According to DFT (r2SCAN), monoclinic ordered Mg0.25Zn0.75LaSn [C2/m] has a density of electronic states g(E) within roughly 0.4 eV on either side of the Fermi level of 0.480 states/eV per atom, a Hill shear modulus of 32.91 GPa, a VRH-averaged elastic modulus E of 82.53 GPa, a ΔE_mix vs. I4/mmm MgLaSn and I4/mmm ZnLaSn of 3.539 meV atom⁻¹, a Poisson's ratio (Voigt–Reuss–Hill average) of 0.254 and a longitudinal acoustic velocity (polycrystalline average) of 3.950 km/s.
At the rev-vdW-DF2 level, a neutral Vac_Al center in trigonal Y3IrAl3SnGe [P3] (27-atom supercell) shows a density of electronic states g(E) within roughly 0.4 eV on either side of the Fermi level of 0.356 states/eV per atom.